According to r2SCAN+rVV10, alpha-LaS2(100) has an IP of 5.7 eV.